Ba₂ZnSi₂O₇ (C2/c, No. 15) | AMSET without the carriers' screening of phonons (r2SCAN's bands fitted to HSE06's, with spin-orbit coupling) | n-type carrier mobility at 900 K computed with AMSET 5 cm²/(V s) | n-type PF_max at 900 K calculated with AMSET 1.7 μW/(cm K²) | AMSET thermopower at n = 10¹⁹ cm⁻³ and T = 900 K -324 μV/K | peak n-type ZT at 900 K with an assumed lattice thermal conductivity 0.13 | electron mobility μe at 900 K along the second-highest-mobility axis (AMSET) 5 cm²/(V s) | inverse electron lifetime due to polar phonons in the impurity-free crystal at 900 K 725.6 per ps